DFT results

Formula & Symmetry & System & Functional & Average hole effective mass (G0W0) [m0] \\
\hline
monoclinic aluminium selenide & No. 9 & start: r²SCAN, carriers: holes & G₀W₀@r2SCAN, with spin-orbit coupling where it matters, averaged at 300 K & 1.51 \\